First-principles data

GaSnON (Pca21)
functional: r2SCAN+rVV10
nearest neighbours (Ga–O): 1.89 Å
nearest neighbours (Ga–N): 1.93 Å
nearest neighbours (Sn–O): 2.12 Å